Calculated properties

r²SCAN run on La2Ni3PdAu3 (Cm) finished: near-Fermi-level density of states (DOS, window half-width ≈ 0.4 eV) = 0.541 states/eV per atom
GGA-PBEsol run on Co4FeIr (110) surface (Pmmm), d_slab = 8.2 Å (remark: not the ground state) finished: net spin moment = 1.54 μB/atom
HSE run on AsC2Cr4Ge (P-6m2) (remark: doubtful: it includes the strain energy of another functional's geometry) finished: formation energy from the elements = 0.19 eV per atom
r²SCAN run on A15 CoV3, Li substitutional on Co (Li_Co), 1 out of 8 finished: cell length a = 4.626 Å, average of the 12 shortest interatomic distances from the doping site = 2.624 Å, relative change in mean atomic volume = 0.668 %
HSE run on GeMn3Nb2 (R-3m) (remark: doubtful: the cell isn't fully relaxed) finished: single-crystal elastic constant C13 = 85.88 GPa, single-crystal elastic constant C33 = 246.1 GPa, single-crystal elastic constant C44 = 85.94 GPa, highest spin moment of any atom = 4.052 μB, Poisson's ratio (Voigt–Reuss–Hill average) = 0.245
GGA-PBEsol run on full-Heusler GeMn2Ti (110) surface, d_slab = 6.1 Å (remark: doubtful) finished: surface energy per unit area = 2.30 J m-2
HISS run on Y4Pd2Ag (R-3m), Co substituting for Pd, 1 in 8 finished: near-Fermi-level density of states (DOS, window half-width ≈ 0.4 eV) = 0.613 states/eV per atom
PET-MAD-S 1.6+D3(BJ) (machine-learned potential) run on Al2Se5 (Cc) finished: Voigt–Reuss–Hill shear modulus = 13.25 GPa, VRH Young's modulus = 32.89 GPa, ω_max(Γ) of the simulation cell = 461.3 1/cm, Poisson's ratio (Voigt–Reuss–Hill average) = 0.241
PET-OMat-S (machine-learned potential) run on AuBr4CuI2Rb2 (Fmmm) finished: formation energy from the elements = -0.95 eV per atom
HSE run on GaAl2PSb2 (Imm2), (100) surface, 4.2 Å film finished: surface energy per unit area = 0.50 J m-2
RS-DDH run on CaNiO8Sc4 (R3m), Cl substitutional on O (Cl_O) (next to 1 Ni and 3 Sc), 1 out of 16 finished: calculated max. energy gap near E_F = 2.992 eV, calculated energy of the lowest unoccupied state relative to the highest occupied state = 2.992 eV, net μ_spin per cell = 3 μB, highest spin moment of any atom = 1.728 μB
GGA-PBEsol run on Nb2NiSi2 (Immm), neutral Ni-on-Nb antisite (Ni_Nb), relative to the pure elements, supercell of 35 atoms finished: defect formation energy = 2.32 eV
DD-RSH-CAM run on Ag2GeRb2S4 (C2/c), Na substitutional on Ag (Na_Ag) (site 1 of 2), 1 out of 8 finished: calculated max. energy gap near E_F = 4.000 eV, calculated energy of the lowest unoccupied state relative to the highest occupied state = 4.000 eV
HSE run on AsTi (001) surface (P2_13), d_slab = 5.0 Å (remark: doubtful: it includes the strain energy of another functional's geometry) finished: surface energy per unit area = 0.45 J m-2
GGA-PBEsol run on AgHfSc (Pnma) finished: formation energy from the elements = -0.12 eV per atom
GGA-PBEsol run on Zr3W3N4 (C2), neutral N vacancy (site 1 of 2), 30-atom cell, from the pure elements finished: defect formation energy = 2.46 eV
GGA-PBEsol run on CsRbAg2ZrTe4 (P2), neutral Ag vacancy (site 2 of 2), 36-atom cell finished: calculated max. energy gap near E_F = 1.348 eV, calculated energy of the lowest unoccupied state relative to the highest occupied state = 0.000 eV
r²SCAN run on Ca3Pt2Au (Cmmm) finished: near-Fermi-level density of states (DOS, window half-width ≈ 0.2 eV) = 0.296 states/eV per atom
DFT-LDA run on B7N5P2 (R3m), Si substituting for B (site 5 of 7), 3.57% Si finished: near-Fermi-level density of states (DOS, window half-width ≈ 0.4 eV) = 0.099 states/eV per atom
r²SCAN run on Au6Hf2Ru (C2/m) finished: volume per atom = 17.5 Å³/atom
r²SCAN+SOC run on Li2BaAs2 (I4/mmm) finished: calculated max. energy gap near E_F = 0.329 eV, calculated energy of the lowest unoccupied state relative to the highest occupied state = 0.329 eV
r²SCAN run on Ag5Pd4 (001) surface (I4/mmm), d_slab = 7.9 Å (remark: doubtful: the k-mesh, or the interpolation on it, may be too coarse) finished: E_vac − E_F = 4.65 eV
HSE run on Au4Cu5Ni (110) surface (P4/mmm), d_slab = 4.1 Å (remark: doubtful: it includes the strain energy of another functional's geometry) finished: surface energy per unit area = 1.26 J m-2
PBEsol+DMFT run on Ge5SnV3 (C2) finished: largest local d moment surviving at long times in the paramagnet = 0.349 μB, instantaneous d-shell moment (maximum over sites) = 1.950 μB, quasiparticle mass enhancement factor m*/m_b = 1.339